Simulation summary

[GGA-PBEsol] a 2-atom Co cluster on bare TiN(111), ending in Ti, lowest flat-lying form (remark: includes a change of the slab's own moment; the slab's magnetism may be an artefact; its magnetic state differs between methods): shortest intracluster Co–Co distance = 2.67 Å, shortest bond length to surface Ti = 2.28 Å, net atomic charge summed over the cluster, Bader method = -1.63 e, net Hirshfeld spin moment of the cluster = 0.2 Bohr magnetons, cluster/support interaction energy with the isolated cluster kept at its adsorbed geometry (positive for attraction) = 8.77 eV
[ωB97M-V//ωB97X-D3(BJ)] loss of Cl⁻ from AsF2Cl on gas-phase electron attachment to leave neutral AsF2 (remark: not checked against measurements): thermodynamic threshold energy at 0 K = -0.11 eV
[r2SCAN + transition-state theory with r2SCAN vibrations] Ni2Si (Pnma, orthorhombic), 0.2 at.% excess Ni (remark: this method missed its lab check on diffusion in compounds; a lower path may exist): E_a of Si net-transport diffusivity (not tracer) at 300 °C, ∥ c = 2.54 eV, log10 D_Si (cm²/s) at 100 °C, ∥ c, net transport, not tracer = -37.1, log10 D_Si (cm²/s) at 300 °C, ∥ c, net transport, not tracer = -25.2, log10 D_Si (cm²/s) at 400 °C, ∥ c, net transport, not tracer = -21.9, D_0,c(Si), net-transport diffusivity, not tracer = 0.001 cm²/s, c-axis diffusion activation volume of Si for net transport, not tracer diffusion = 1.15 atomic volumes
[rev-vdW-DF2 on r2SCAN+rVV10 geometries] amorphous TiO2, reaction Ti-O + H2O → Ti-OH + H-O of one molecule with one Ti-O bond, at one 1.88 Å bond picked for a low transition state, with the attacked Ti bonded to 5 O, and the leaving O to 3 Ti at angles of 101° and 127° to the bond (remark: the same calculation in r2SCAN+rVV10 missed its lab check on reaction energies; a learned potential made the glass; other bonds change too; the search is unsure in glasses with a metal; the attacked bond doesn't fully break): energy of the product minus that of the free molecule plus the empty glass = -0.38 eV